Within HSE06, a Zn atom occupying an Al lattice site paired with an Y atom occupying an Al lattice site (Zn_Al–Y_Al) in aluminum nitride (charge +1, spin 1, about C1 symmetry, nucleus: N with 3 Al at 1.86 to 1.90 Å and 1 Zn at 1.93 Å, 2.95 Å from the atom with the most spin) is found to have a ¹⁴N isotropic hyperfine coupling constant of 3.94 MHz, a ¹⁴N dipolar HFCC A_dip (A∥ = A_iso + 2A_dip) of 4.23 MHz, a ¹⁴N NQCC of 1.81 MHz, a quadrupolar asymmetry parameter η_Q of 0.32, a spin-up minus spin-down electron count in the atom's Voronoi cell of 0.195 electrons and a s contribution to the site's PAW-sphere spin magnetisation of 0.006 electrons.

Within DD-PBE0 on HSE06 geometries, Si on B's site next to interstitial H in BN in F-43m (charge +1, spin 1/2, about C3v symmetry, nucleus: N with 3 B at 1.56 to 1.59 Å and 1 Si at 1.70 Å, 1.97 Å from the atom with the most spin, mean of 3 alike) (remark: this charge is never the stable one) is found to have a ¹⁴N isotropic hyperfine coupling constant of 14.6 MHz, a ¹⁴N dipolar HFCC A_dip (A∥ = A_iso + 2A_dip) of 3.43 MHz, a ¹⁴N NQCC of -0.59 MHz and a spin-up minus spin-down electron count in the atom's Voronoi cell of 0.054 electrons.

Within DD-PBE0 on HSE06 geometries, a Pb atom occupying a Ga lattice site (Pb_Ga) in gallium nitride (charge 0, spin 1/2, about C3v symmetry, nucleus: N with 3 Ga at 1.92 to 1.93 Å and 1 Pb at 2.23 Å, 3.66 Å from the atom with the most spin, mean of 3 alike) is found to have a ¹⁴N isotropic hyperfine coupling constant of 50.9 MHz, a ¹⁴N dipolar HFCC A_dip (A∥ = A_iso + 2A_dip) of 8.60 MHz, a ¹⁴N NQCC of 0.06 MHz and a spin-up minus spin-down electron count in the atom's Voronoi cell of 0.167 electrons.

Within PBEsol on HSE06 geometries, N on P's site next to O on P's site in zinc-blende GaP in F-43m (charge 0, spin 1/2, about Cs symmetry, nucleus: N with 4 Ga at 2.02 to 2.05 Å, part of the defect, 2.05 Å from the atom with the most spin) is found to have a ¹⁴N isotropic hyperfine coupling constant of 33.6 MHz, a ¹⁴N dipolar HFCC A_dip (A∥ = A_iso + 2A_dip) of 2.67 MHz, a ¹⁴N NQCC of -0.29 MHz and a spin-up minus spin-down electron count in the atom's Voronoi cell of 0.071 electrons.

A Zn atom occupying an Al lattice site paired with a N atom occupying an O lattice site (Zn_Al–N_O) in α-alumina in R-3c, #167 (charge +1, spin 1/2, about C1 symmetry, nucleus: N with 1 O at 1.42 Å, 2 Al at 1.94 to 2.03 Å and 1 Zn at 2.22 Å, part of the defect and with the most spin) was studied in r2SCAN on HSE06 geometries (remark: this charge is never the stable one; in a test radical the isotropic part was over 25% off the all-electron value), where its ¹⁴N isotropic hyperfine coupling constant equals 51.4 MHz and its ¹⁴N dipolar HFCC A_dip (A∥ = A_iso + 2A_dip) equals 38.3 MHz.

Within DD-PBE0 on HSE06 geometries, a Ge atom occupying a Si lattice site paired with a C atom occupying a Si lattice site (Ge_Si–C_Si) in β-silicon nitride (charge +1, spin 1/2, about C1 symmetry, nucleus: N with 2 Si at 1.73 to 1.74 Å and 1 Ge at 1.82 Å, 2.74 Å from the atom with the most spin) is found to have a ¹⁴N isotropic hyperfine coupling constant of 8.44 MHz, a ¹⁴N dipolar HFCC A_dip (A∥ = A_iso + 2A_dip) of 4.63 MHz, a ¹⁴N NQCC of -2.29 MHz and a spin-up minus spin-down electron count in the atom's Voronoi cell of 0.080 electrons.

Within DD-PBE0 on HSE06 geometries, N on O's site next to Si on Y's site in cubic Y2O3 in Ia-3 (charge +3, spin 1/2, on the Y site with 6 O at a mean 2.28 Å, about C1 symmetry, nucleus: N with 1 O at 1.38 Å, 1 Si at 1.81 Å and 1 Y at 2.48 Å, part of the defect and with the most spin) is found to have a ¹⁴N isotropic hyperfine coupling constant of 33.3 MHz, a ¹⁴N dipolar HFCC A_dip (A∥ = A_iso + 2A_dip) of 38.9 MHz, a ¹⁴N NQCC of -5.50 MHz and a spin-up minus spin-down electron count in the atom's Voronoi cell of 0.743 electrons.

An Y atom occupying a Zr lattice site paired with a N atom occupying an O lattice site (Y_Zr–N_O) in monoclinic zirconia (charge -1, spin 1/2, on the O site with 4 Zr at a mean 2.21 Å, about C1 symmetry, nucleus: N with 3 Zr at 2.17 to 2.25 Å and 1 Y at 2.46 Å, part of the defect and with the most spin) was studied in HSE06 (remark: this charge is never the stable one), where its ¹⁴N isotropic hyperfine coupling constant equals 16.3 MHz, its ¹⁴N dipolar HFCC A_dip (A∥ = A_iso + 2A_dip) equals 36.1 MHz, its ¹⁴N NQCC equals 6.09 MHz, its quadrupolar asymmetry parameter η_Q equals 0.05, its spin-up minus spin-down electron count in the atom's Voronoi cell equals 0.823 electrons and its s contribution to the site's PAW-sphere spin magnetisation equals 0.016 electrons.